1. Cu2ZnAsS4 [I-42m], P substituting for S, 1 in 16: DFT-HSE06 (remark: doubtful: the cells may differ in a second way, such as a distortion that only some of them made, so their differences needn't come from the stated change) substitution energy 0.33 eV
2. InGaSSe [P2/m, No. 10], substitutional Mg on the In site, 1 out of 8: WC (remark: doubtful: it includes the strain energy of another functional's geometry) substitution energy -0.29 eV